Computed values

When the recoil ejection of H from the surface of Si0.5Ge0.5(100)(2×1) with one H at each end of every dimer, after taking up 1.6 × 10¹⁴ HCl/cm² (kick along the outward normal to the H atom, which has 1 H-Ge bond to the surface and lies 0.49 Å below the highest atom, 1.22 nm² cell at 0 K) is calculated with r2SCAN (remark: not checked against measurements), the single-point removal energy of neutral H with no geometry optimization is 3.17 eV.
We ran RPBE on r2SCAN geometries on the recoil ejection of C from the surface of freestanding graphene (kick along the outward normal to the C atom, which has 3 C-C bonds to the surface and is outermost, 3.91 nm² cell at 0 K) (remark: the same calculation in r2SCAN missed its lab check on differences between elements' cohesive energies; may be of another electronic state than r2SCAN's) and found that its single-point removal energy of neutral C with no geometry optimization is 14.99 eV.
When the recoil ejection of Al(NH3) from the surface of AlN(0001), with NH2 on three in four of the top Al atoms and NH3 on the rest (kick along the outward normal to the group Al(NH3) as a whole, which has 3 Al-N bonds to the surface and whose Al lies 2.54 Å below the highest atom, 1.00 nm² cell at 0 K) is calculated with RPBE on r2SCAN geometries (remark: not checked against measurements), the energy to remove a neutral Al(NH3) fragment to infinity without any relaxation is 12.12 eV.
We ran r2SCAN on the recoil ejection of HCl from the surface of bare α-quartz SiO2(0001) surface, its dangling bonds closed by Si–O–Si bridges, with HCl added (7.0 per nm²) (kick along the outward normal to the group HCl as a whole, which has no covalent bonds to the surface and whose Cl is outermost, 1.44 nm² cell at 0 K) (remark: not checked against measurements) and found that its energy to remove a neutral HCl fragment to infinity without any relaxation is 0.26 eV.
We ran PBEsol on r2SCAN geometries on the recoil ejection of Zn from the surface of rearranged form of amorphous InGaZnO4 with OH (kick along the outward normal to the Zn atom, which has 4 Zn-O bonds to the surface and lies 1.66 Å below the highest atom, 1.16 nm² cell at 0 K) (remark: not checked against measurements; a learned potential made the glass) and found that its single-point removal energy of neutral Zn with no geometry optimization is 8.04 eV.
When the recoil ejection of Si from the surface of bare β-Si3N4(10-10) (kick along the outward normal to the Si atom, which has 4 Si-N bonds to the surface and lies 0.55 Å below the highest atom, 1.32 nm² cell at 0 K) is calculated with PBEsol on r2SCAN geometries (remark: not checked against measurements), the single-point removal energy of neutral Si with no geometry optimization is 13.86 eV.
We ran r2SCAN on the recoil ejection of WF2 from the surface of clean W(110) surface after addition of 4.7 F/nm² (kick along the outward normal to the group WF2 as a whole with ligands that it shared with its neighbours, which has 10 W-W and 3 F-W bonds to the surface and whose W lies 1.52 Å below the highest atom, 0.85 nm² cell at 0 K) (remark: this method missed its lab check on differences between elements' cohesive energies) and found that its energy to remove a neutral WF2 fragment to infinity without any relaxation is 13.01 eV.
When the recoil ejection of O from the surface of clean Cu(111) surface after addition of 6.1 O/nm² (kick along the outward normal to the O atom, which has 3 O-Cu bonds to the surface and is outermost, 0.66 nm² cell at 0 K) is calculated with r2SCAN (remark: this method missed its lab check on differences between elements' cohesive energies), the single-point removal energy of neutral O with no geometry optimization is 4.48 eV.
We ran r2SCAN+rVV10 on r2SCAN geometries on the recoil ejection of HfCl from the surface of reconstructed bare monoclinic HfO2(001) with 2.8 nm⁻² of O sites then each taken by 2 Cl (kick along the outward normal to the group HfCl as a whole with ligands that it shared with its neighbours, which has 5 Hf-O, 1 Hf-Cl and 1 Cl-Hf bonds to the surface and whose Hf lies 3.62 Å below the highest atom, 1.06 nm² cell at 0 K) (remark: not checked against measurements) and found that its energy to remove a neutral HfCl fragment to infinity without any relaxation is 21.48 eV.
We ran RPBE on r2SCAN geometries on the recoil ejection of MgF2 from the surface of initially bare MgO(100), then modified (O replaced by 2 F: 0.7 per nm²) (kick along the outward normal to the group MgF2 as a whole with ligands that it shared with its neighbours, which has 4 Mg-O and 5 F-Mg bonds to the surface and whose Mg lies 1.41 Å below the highest atom, 1.41 nm² cell at 0 K) (remark: not checked against measurements) and found that its energy to remove a neutral MgF2 fragment to infinity without any relaxation is 11.60 eV.
When the recoil ejection of Br from the surface of surface formed when 4.7 Br atoms per nm² are added to clean Ge(100) with p(2×2) dimer buckling (kick along the outward normal to the Br atom, which has 1 Br-Ge bond to the surface and is outermost, 1.28 nm² cell at 0 K) is calculated with r2SCAN (remark: this method missed its lab check on differences between elements' cohesive energies), the single-point removal energy of neutral Br with no geometry optimization is 3.05 eV.
When the recoil ejection of Ga from the surface of bare GaAs(110) surface (kick along the outward normal to the Ga atom, which has 3 Ga-As bonds to the surface and lies 0.66 Å below the highest atom, 1.35 nm² cell at 0 K) is calculated with r2SCAN+rVV10 on r2SCAN geometries (remark: not checked against measurements), the single-point removal energy of neutral Ga with no geometry optimization is 5.96 eV.